r²SCAN run on Co2AlB2 (Cmmm) finished: net magnetic moment μ = 0.00 μB/atom